BH3 adsorbed on Ru(0001) precovered with 3.1 Me-amd per nm², 1.59 nm² cell, Me-amd: N,N'-dimethylacetamidinate by rev-vdW-DF2 => Bader net charge Q_ads -0.36 e, work function change upon adsorption, ΔΦ 0.03 eV, highest-frequency harmonic mode of the adsorbate 2363 1/cm